We ran DFT (r2SCAN) on Na2CaEuF8 (I-4m2) and found that its magnetisation is 0.37 T. When Cs9Tl4O3 (I23) is calculated with DFT (r2SCAN), the magnetisation is 0.019 T and the spin polarisation at Fermi level is 100 %.